First-principles data

With r2SCAN, we obtain for Nb2OF8 (P2/c) a shear elastic modulus of 5 GPa and a modulus of elasticity of 14 GPa.
Calculations on Hg4Te3S (I-42m) with HSE06 yield a theoretical bandgap energy of 0.00 eV.
Calculations on the (010) surface of In4Te3 (Pnnm) with DD-RSH-CAM, as a correction to r2SCAN yield an E_vac − E_CBM (DD-RSH-CAM) of 4.00 eV and an ionisation potential of the most stable crystal face calculated with DD-RSH-CAM of 4.61 eV.
Calculations on CaNiSiN (P4/nmm) with r2SCAN yield a mass density of 4.20 g/cm³, an energy relative to competing phases of 4 meV per atom, a cohesive energy per atom of 5.06 eV atom⁻¹ and a D(E_F) of 0.23 per eV per atom.
Calculations on Y2HfCu4Ge4 (Immm) with r2SCAN yield a formation enthalpy of -0.59 eV atom⁻¹.
Calculations on CuGeAsS (Pmn21) with r2SCAN yield a theoretical bandgap energy of 0.00 eV.
With r2SCAN, we obtain for Ag16Cu8PtO4(PO4)7 (P1) a bulk modulus of 76 GPa.
Calculations on Zn2PN3 (Cmc21) with r2SCAN yield a total magnetic moment per atom of 0.00 μB/atom.
Calculations on the (11-21) surface of Zr6AlTe2 (P-62m) with PBEsol yield an E_surf of 1.52 J/m^2.
With r2SCAN+rVV10, we obtain for the (110) surface of CS2 (carbon bisulfide) (Cmce) an E_surf of 0.11 J/m^2.
With the study of a defect (r2SCAN+rVV10, against HSE06's band edges), we obtain for an interstitial Ni atom (Ni(i)) in TeSe (P1) a defect formation energy at mid-gap under the most favorable growth conditions of 1.57 eV and an energy to form the interstitial from its elemental reservoir at a mid-gap Fermi level of 0.55 eV.
In experiments on RuSbS (P21/c), the density is 7.76 g/cm³ (arsenopyrite type, 298 K, X-ray density). Calculations on arsenopyrite-type RuSbS with r2SCAN+rVV10 yield a mass density of 7.70 g/cm³, an energy relative to competing phases of -36 meV per atom and a cohesive energy per atom of 4.74 eV atom⁻¹.
With G0W0@r2SCAN, we obtain for Sr3TiO5 (I4/mcm) a theoretical QP gap at the G0W0 level of 5.45 eV.
Calculations on the (010) surface of CuGePS (Pca21) (slab: large) with the study of adsorption in HSE06 (starting from r2SCAN's structures) (remark: at this coverage) yield a HSE06 adsorption energy of H of 0.99 eV.
With r2SCAN+rVV10, we obtain for Sc4Ga2O (I4/mmm) a shear elastic modulus of 61 GPa and a modulus of elasticity of 151 GPa.
Calculations on PrCuSi (P63/mmc) with r2SCAN yield a Fermi velocity (RMS average) of 3.97 10⁵ m/s, a plasma frequency ω_p along a of 3.32 eV, a plasma frequency along the b axis of 3.32 eV and a plasma frequency for light polarized along c of 1.59 eV.